PBE predicts that trigonal Al₂NP (space group P3m1) (on the lattice of Ga2NP) has an average distance from each atom to its closest neighbor of 2.068 Å and an average distance from the Al site to the atoms in its nearest-neighbour shell of 2.140 Å. LDA (VWN) gives tetragonal copper tin oxide (CuSn₃O₄) (space group P4mm) a density of states N(E) averaged over approximately EF ± 0.2 eV of 0.217 states/eV per atom.